Simulation summary

compound, symmetry, system, expt., functional, remark, result
InIBr2, C2/m, -, -, HSEsol, -, formation enthalpy -0.84 eV per atom
BeAl₂SiAs₄, "I-42m, no. 121", -, -, r2SCAN+rVV10, -, magnetization M 0.00 μB/atom
TlAsS₂, "P-1, no. 2", no spin, "TlAsS2 (lorandite, P21/c): density = 5.5 g/cm³", r2SCAN+rVV10, -, density ρ 5.50 g/cc; cohesive energy 3.19 eV per atom
LuRu₂CP, "Cmcm, no. 63", -, -, r²SCAN, -, cell volume per atom 14.2 Å³/atom
Li₄Ni₃H₁₂, "Im-3m, no. 229", -, -, r²SCAN, -, magnetization M 0.00 μB/atom
LiV3(BO3)2(CO3)2, P-1, -, -, r²SCAN, -, max. atomic moment 1.61 μB; saturation magnetic polarisation Js 0.39 T; energetic preference for ferromagnetism over the lowest-lying alternative ordering 5 meV per magnetic atom
RbAgCl₂, "Pa-3, no. 205", -, -, r²SCAN, -, calculated energy band gap 3.71 eV
Li5Cu3Re8O32, P2, -, -, r²SCAN, -, magnetization M 0.00 μB/atom
NaSr2AuO4, P4/mmm, -, -, r²SCAN, -, cell volume per atom 14.8 Å³/atom
pyroxene-type BiGaO₃, -, -, -, HSE, -, calculated direct gap Eg^dir 3.17 eV
ThMn₅, "Amm2, no. 38", -, -, r²SCAN, the magnetic order is undecided, max. atomic moment 3.65 μB; saturation magnetic polarisation Js 0.34 T; unsigned degree of spin polarisation at EF 8 %; energetic preference for ferromagnetism over the lowest-lying alternative ordering -218 meV per magnetic atom
BaMgAsH, "P3m1, no. 156", -, -, r²SCAN, -, cell volume per atom 22.5 Å³/atom
MnGaSi, "P4/nmm, no. 129", -, -, r²SCAN, -, cell volume per atom 12.1 Å³/atom
AgI, "P6₃/mmc, no. 194", -, AgI (phase not stated): cohesive energy = 108.3 kcal/mol; AgI (β): density = 5.67 g/cm³ (β form or βγ mixture at ordinary temperature), r2SCAN+rVV10, -, density ρ 6.89 g/cc; energy relative to competing phases 23 meV/atom; cohesive energy 2.56 eV per atom
Sr2FeSbO6, P21/c, -, -, r2SCAN+U, -, max. atomic moment 4.01 μB; energetic preference for ferromagnetism over the lowest-lying alternative ordering -42 meV per magnetic atom
CaGd₂SnC, "P4/mmm, no. 123", -, -, r²SCAN, -, formation enthalpy -0.62 eV per atom
Na₂PtO₂, "Immm, no. 71", -, -, r²SCAN, -, magnetization M 0.00 μB/atom
Ni₂MnOsO₆, "R3, no. 146", -, -, r2SCAN+U, -, max. atomic moment 3.38 μB; saturation magnetic polarisation Js 0.57 T; unsigned degree of spin polarisation at EF 97 %
KZnBi, "P6₃/mmc, no. 194", -, -, r2SCAN+rVV10, -, modulus of rigidity (G) 18 GPa; Young's modulus 43 GPa
LuGaI, "P-3m1, no. 164", -, -, r2SCAN+rVV10, -, cell volume per atom 27.2 Å³/atom
ZnBe₃O₄, "P-43m, no. 215", -, -, r2SCANh, -, calculated energy band gap 6.09 eV
LaMgAl (210), "Pnma, no. 62", -, -, r²SCAN, -, E_surf 0.99 J/m2
Na₂FeScO₄, "P2/m, no. 10", -, -, r2SCAN+U, -, calculated direct gap Eg^dir 2.30 eV
Ba₂NiIrO₆, "C2/m, no. 12", -, -, r2SCAN+U, -, density ρ 7.58 g/cc; energy relative to competing phases 11 meV/atom